[r2SCAN] (10-10) hexagonal CuBeAlSi2S7 surface (space group No. 169): valence band maximum below the vacuum level = 5.63 eV
[r2SCAN] (10-1) monoclinic Cd3GeO5 surface (space group No. 4): valence band maximum below the vacuum level = 6.13 eV
[r2SCAN] (102) tetragonal ZnBe3O4 surface (space group No. 121): valence band maximum below the vacuum level = 6.73 eV